## amorphous SiO2 with 4.1 OH per nm², reaction O-H* + O-Fe(C5H5)* → (O)2Fe* + CpH (later ligand exchange; following O-H* + FeCp2 → O-Fe(C5H5)* + CpH; the grafted Fe is bonded to one O and one OH of the surface), 1.45 nm² cell
r2SCAN+rVV10 results
remark: a structure isn't fully relaxed; one patch of a glass that a learned potential made
transition-state interatomic distance of the H–C bond made in the reaction: 1.45 Å
transition-state interatomic distance of the Fe–O bond made in the reaction: 1.93 Å
R(O-H) in the transition-state geometry, bond broken: 1.46 Å
length of the shortest of 5 scissile Fe–C bonds in the TS geometry: 1.98 Å
TS bond length r(Fe–C), longest of 5 bonds broken in the reaction: 2.04 Å
lower bound on the size of the imaginary frequency along the reaction coordinate at the TS: 986 cm^-1